formula & space group & case & theory & remark & result \\
\hline
Ta₅N₆ & P6₃/mcm, #193 & substitutional Zn on the Ta site, most favorable crystallographically distinct site & RPBE on r2SCAN geometries & not checked against measurements & solution energy (against bulk Zn and bulk Ta) 1.35 eV \\
Ta4N5 & I4/m & interstitial Zn & r²SCAN & not checked against measurements & solution energy (against bulk Zn) 2.26 eV \\
TiSi₂ & Cmcm, #63 & bromine trapped by the silicon vacancy, lowest-energy Si site, Br coordinated by 4 Ti and 8 Si, vacancy formation energy included, Br referenced to Br₂ gas and Si to the pure element & RPBE on rescaled r2SCAN geometries & not checked against measurements & solution energy (without zero-point energy) 3.24 eV; solution energy (with zero-point energy from r2SCAN) 3.26 eV \\
Pd2Si & P-62m & Pt on Si's site, the lowest of the inequivalent sites, rich limits set by the pure elements or spontaneous vacancies, ignoring other compounds & RPBE on r2SCAN geometries & not checked against measurements & solution energy (Pd-rich, Pt from bulk Pt) -0.31 eV; solution energy (Si-rich, Pt from bulk Pt) 1.67 eV \\